First-principles data

We ran PBE on Ga5AlN4P2 (#156) and found that its a-axis lattice constant is 3.411 Å and its unit-cell edge length c is 17.06 Å. When the Bi_Si defect (site 3 of 3) in 6H-SiC (1 in 24) is calculated with PBE, the a-axis lattice constant is 3.130 Å, the unit-cell edge length c is 15.34 Å, the ⟨d⟩ from the doped site to its 4 NNs is 2.157 Å and the change in cell volume per atom is 2.664 %. When rocksalt ScS is calculated with r2SCAN, the a-axis lattice constant is 5.217 Å, the density ρ is 3.602 g cm⁻³, the average nearest-neighbor distance is 2.609 Å and the shortest interatomic distance d_min is 2.609 Å. Measurements on ScS (Fm-3m) find a = 5.19 Å (NaCl type, 298 K) and a density of 3.66 g/cm³ (NaCl type, 298 K). When BiSb3Se3Te3 (#1) is calculated with PBE+D3(BJ), the a-axis lattice constant is 4.180 Å, the unit cell dimension b is 7.226 Å and the unit-cell edge length c is 10.12 Å. We ran PBEsol on the Ga_Zn defect (site 2 of 3) in ordered Cd0.25Zn0.75O (#156) (1 in 12) and found that its a-axis lattice constant is 3.286 Å, its unit-cell edge length c is 10.96 Å, its ⟨d⟩ from the doped site to its 4 NNs is 1.895 Å and its change in cell volume per atom is 0.413 %. We ran rev-vdW-DF2 on GeSb2Se2Te2 (#160) and found that its a-axis lattice constant is 4.147 Å, its unit-cell edge length c is 40.12 Å, its density ρ is 6.081 g cm⁻³, its average nearest-neighbor distance is 2.884 Å and its mean spacing of neighbouring layers is 13.37 Å. We ran r2SCAN on Ga6AsSb5 (#8) and found that its a-axis lattice constant is 18.61 Å, its unit cell dimension b is 4.291 Å, its unit-cell edge length c is 8.582 Å, its density ρ is 5.488 g cm⁻³, its average nearest-neighbor distance is 2.589 Å and its conventional unit cell angle β is 103.3 deg. When B2 CoAl is calculated with LDA, the a-axis lattice constant is 2.794 Å, the density ρ is 6.543 g cm⁻³, the average nearest-neighbor distance is 2.419 Å and the shortest interatomic distance d_min is 2.419 Å. In experiments on it, a = 2.854 Å (β) and the density is 6.07 g/cm³ (pycnometric).